We ran RPBE//r2SCAN+rVV10 on the etch step *NH + HCl(g) → Cl (on 1 Ga) + *NH-H (HCl splitting its H-Cl bond) on GaN(10-10), with one NH2 on each top Ga and one H on each top N (0.99 nm² cell) (remark: not checked against measurements; a barrierless path may exist; a higher saddle may lie on the way; the saddle covers only a later part of the step) and found that its energy barrier measured from the path's initial state is 0.42 eV, its E(TS) − E(separated reactants) is 1.77 eV and its overall activation energy (maximum energy increase from any state to any subsequent state) is 1.77 eV.

We ran RPBE//r2SCAN+rVV10 on the etch step (*O)2SiF2 + FNO(g) → (*O)SiF3 + *ONO (FNO breaking the Si-O back bond; once the site has reacted with 1 HF) on α-cristobalite SiO2(101) with 4.9 F per nm² (1.63 nm² cell) (remark: r2SCAN+rVV10 missed its lab check on barriers; a lower path may exist) and found that its activation energy E_a with respect to the adsorbed reactant state is 0.80 eV, its E(TS) − E(separated reactants) is 0.97 eV, its reverse barrier is 0.55 eV and its overall activation energy (maximum energy increase from any state to any subsequent state) is 0.97 eV.

We ran ωB97M-V//r2SCAN+rVV10 on the reaction NH2* + FC6H4NH2 → C6H5FN* + NH3 on NH₂/NH-terminated amorphous Si₃N₄ (4.3 NH₂/nm², 4.3 NH/nm²) (A = 1.16 nm² per cell) (remark: r2SCAN+rVV10 missed its lab check on barriers; its edge-sharing tetrahedra may be unusually reactive; one patch of a glass that a learned potential made; the adsorbed and transition states count from slightly different forms of the surface; the slab has a lower form) and found that its reaction barrier from the adsorbed state is 1.92 eV.

When the ligand transfer F* + AlCl(CH3)2 → Cl* + AlF(CH3)2, which hands Cl to a top Ga atom (originally bonded to 5 F) on GaF₃(01-12) slab at its fivefold-coordinated site (surface area of 2.01 nm² per cell) is calculated with RPBE//r2SCAN+rVV10 (remark: r2SCAN+rVV10 missed its lab check on barriers; no saddle was found; the ligand ends on another atom), the energy barrier from the adsorbed state is 0.72 eV.

We ran rev-vdW-DF2 on r2SCAN+rVV10 geometries on the reaction Zr-O + H2O → Zr-OH + H-O of one molecule with one Zr-O bond in non-crystalline ZrSiO₄ (attack on Zr bonded to 7 O, cleaving one typical 2.12 Å bond to O that links 3 Zr, at 109° and 132° to that bond) (remark: barely checked against measurements; a learned potential made the glass; other bonds change too; probably about 0.2 eV too low, to judge by coupled cluster on molecules; the search is unsure in glasses with a metal; includes the molecule's move from another atom, where it may react more easily; the attacked bond doesn't fully break) and found that its transition-state energy above the molecule's lowest state beside the bond is 2.18 eV.

When the reaction O-H* + MoOF4 → O-MoF4(OH)* on model native oxide of Mo: a-MoO₃, 4.1 OH nm⁻² (A = 1.46 nm² per cell) is calculated with r2SCAN+rVV10 (remark: this method missed its lab check on barriers; from a constrained structure, not a true saddle; one patch of a glass that a learned potential made), the reaction barrier from the adsorbed state is 0.94 eV and the apparent barrier (transition state vs. separated reactants) is -0.13 eV.

When the etch step CHF3(g) → CHF2 (on 1 S) + F (on 2 Mo) (CHF3 breaking its C-F bond) on monolayer MoS2, with one top S in 16 missing (surface area of 1.40 nm² per cell) is calculated with r2SCAN+rVV10 (remark: not checked against measurements), the energy barrier from the adsorbed state is 1.54 eV, the energy of the transition state relative to the isolated reactants is 1.30 eV, the reverse barrier from an intermediate is 0.57 eV and the overall energy barrier (largest energy rise from any state to any later state) is 1.54 eV.

When the reaction C2H5* → H* + C2H4(g) (β-hydride elimination; the group's β H atom goes to the Si atom that bore the alkyl) at the two atoms of one dimer (Si-C2H5 and Si-H) on 2×1-reconstructed Si(001), otherwise H-terminated (A = 2.36 nm² per surface cell) is calculated with RPBE//r2SCAN+rVV10 (remark: not checked against measurements), the ΔE‡ is 3.36 eV and the E_b,rev referenced to the adsorbed products is 2.21 eV.